When halite-structure MgO with 2 B on the Mg sublattice and 2 N on the O sublattice, 16 formula units per cell (lowest arrangement found, stress-free, space group Cc, pseudocubic axes a ≤ b ≤ c) is calculated with r2SCAN+rVV10 (remark: this method missed its lab check; the rock-salt cell is probably only metastable), the soft-mode frequency ωs in the a direction is 370 cm⁻¹, the frequency of the b-polarised soft phonon is 418 cm⁻¹, the frequency of the soft mode polarized along c is 187 cm⁻¹, the ratio of the soft-mode dielectric strength to the ionic permittivity along a is 0.11, the ratio of the soft-mode dielectric strength to the ionic permittivity along b is 0.19 and the fraction of the c-axis ionic permittivity due to the soft mode is 0.20.

We ran DFT-PBEsol on perovskite SrHfO3:La,Na (1 La_Sr + 1 Na_Sr per 8 f.u.) (lowest arrangement found, stress-free, space group Pm, pseudocubic axes a ≤ b ≤ c) (remark: the same calculation in r2SCAN+rVV10 missed its lab check) and found that its soft-mode frequency ωs in the a direction is 127 cm⁻¹, its frequency of the b-polarised soft phonon is 196 cm⁻¹, its frequency of the soft mode polarized along c is 83 cm⁻¹, its ratio of the soft-mode dielectric strength to the ionic permittivity along a is 0.16, its ratio of the soft-mode dielectric strength to the ionic permittivity along b is 0.12 and its fraction of the c-axis ionic permittivity due to the soft mode is 0.13.

When perovskite SrHfO3 with 1 Zn for Hf and 2 Ta for Hf in 8 formula units (lowest arrangement found, stress-free, space group P-1, pseudocubic axes a ≤ b ≤ c) is calculated with r2SCAN+rVV10 (remark: this method missed its lab check), the soft-mode frequency ωs in the a direction is 207 cm⁻¹, the frequency of the b-polarised soft phonon is 188 cm⁻¹, the frequency of the soft mode polarized along c is 188 cm⁻¹, the ratio of the soft-mode dielectric strength to the ionic permittivity along a is 0.12, the ratio of the soft-mode dielectric strength to the ionic permittivity along b is 0.10 and the fraction of the c-axis ionic permittivity due to the soft mode is 0.13.

We ran DFT (LDA) on a (001) superlattice composed of the perovskites BaTiO3 and BaSnO3 (2 and 2 cation planes in turn, stress-free, space group Amm2, pseudocubic axes a ≤ b) (remark: the same calculation in r2SCAN+rVV10 missed its lab check; its symmetry isn't settled) and found that its soft-mode frequency ωs in the a direction is 165 cm⁻¹, its frequency of the b-polarised soft phonon is 165 cm⁻¹, its frequency of the soft mode polarized along c is 144 cm⁻¹, its ratio of the soft-mode dielectric strength to the ionic permittivity along a is 0.10, its ratio of the soft-mode dielectric strength to the ionic permittivity along b is 0.10 and its fraction of the c-axis ionic permittivity due to the soft mode is 0.24.